Computed values

Calculations on Ti₂NAs (P6₃/mmc) with hybrid DFT (HSE06) (remark: without LO-TO splitting) yield an ω_max(Γ) of 551 cm^-1.